Simulation summary

We ran rSCAN on Sc4AsTe4 (I4/m) and found that its density of states within about 0.2 eV of the Fermi energy is 0.413 states/eV per atom.
We ran DFT-r2SCAN on tetragonal HfNi6As (P4/mmm, no. 123) and found that its calculated band gap is 0.00 eV.
When monoclinic Sn2Cd2Se3Te (C2/m, no. 12) is calculated with SOGGA, the calculated band gap is 0.00 eV.
When tetragonal Cd4BeS5 (I-4m2, no. 119) is calculated with DFT-PBEsol, the harmonic mean of the directional hole effective masses is 0.335 m0, the Voigt–Reuss–Hill shear modulus is 21.30 GPa, the E_VRH is 57.75 GPa, the C11 is 96.99 GPa and the C12 is 39.09 GPa.
We ran DFT-HSE06 on orthorhombic AgH2OCl (Pmma, no. 51) ((001) plane strained biaxially by -2%) and found that its calculated Eg (direct) is 2.950 eV and its median of the energy distribution of optical transitions is 10.38 eV.
When trigonal Cd4HgZnS6 (P3m1, no. 156) (same cell size and shape as Cd4HgZnSe6) is calculated with DFT-PBEsol, the average distance from each atom to its closest neighbor is 2.577 Å and the mean bond length between the S site and its 4 nearest neighbours is 2.606 Å.
When orthorhombic Nb6Cr5Ni (Immm, no. 71) (same cell size and shape as Nb6Mo5Ni) is calculated with DFT (LDA), the density of states within about 0.4 eV of the Fermi energy is 1.125 states/eV per atom.
We ran PET-MAD-S 1.6 (machine-learned potential) on rhombohedral CdSiBr6 (R-3, no. 148) and found that its bulk elastic modulus is 28 GPa.